## rhombohedral Si(SO4)2 in R-3, rhombohedral
r2SCAN+rVV10 results
shear modulus: 47.8 GPa
Young's modulus: 103 GPa

## rhombohedral Cs2HgP in R-3m, rhombohedral
DFT-HSE06 results
computed least direct gap: 1.87 eV
computed band gap with spin-orbit coupling: 1.48 eV